According to GGA-PBEsol, phosphorus replacing ruthenium at a Σ9 (221)/[11̄0] symmetrical tilt grain boundary in RuAl with the CsCl structure (1.25 solute atoms per nm²) (remark: not checked against measurements) has an E_seg at the most stable site vs. the same site type in bulk RuAl (negative if bound) of -1.84 eV.